DFT results

## hydroxylated m-HfO₂(1̄11) with 2.3 terminal and 2.3 bridging OH groups per nm², band of the Hf-O stretch of O bonded to Hf and Si (mixed with the bend of SiH bonded to Hf and two O; the lower in wavenumber of 2 such; one mode per cell) at the reacting site after the step O-H* + SiH3(NSi2H6) → O-SiH3* + disilazane, 1.3 nm² cell
rev-vdW-DF2 results
remark: the product may have lower forms
mean length of the stretching bonds: 2.041 Å

## outward migration of fluorine at the Si-terminated (112) face of tetragonal WSi₂, the most weakly bound atom of an adsorbed layer of 4.8 F atoms/nm² (4 per cell), with the others left on the surface, from its most stable site 2.15 to 4.3 Å deep to that up to 2.15 Å deep
rev-vdW-DF2 + harmonic transition-state theory results
remark: not checked against measurements; metastable, as a structure with a displaced host atom lies lower
log10 of the rate constant in s⁻¹ (200 °C): 2.4
log10 of the rate constant in s⁻¹ (300 °C): 4.3
log10 of the rate constant in s⁻¹ (400 °C): 5.6